Compound, System, Method, Remark, Activation barrier from the adsorbed reactant [eV]
the reaction Al(CH3)2Cl* → Al(CH3)2* + Cl* on Al/Co-terminated CoAl(110) precovered with 3.3 PF3 per nm², 0.91 nm² cell, r2SCAN+rVV10//rev-vdW-DF2, the same calculation in rev-vdW-DF2 missed its lab check on clean surfaces' barriers; an adsorbate has partly split; the energy of spin polarization is rev-vdW-DF2's; the saddle is mainly another motion than the bond's breaking; the slab's lower magnetic state isn't used, 0.28